First-principles data

## Zr3SiO in Cmcm, (100) surface, 3.5 Å film
HSE06 results
remark: doubtful: it includes the strain energy of another functional's geometry
γ_surf: 1.83 J m-2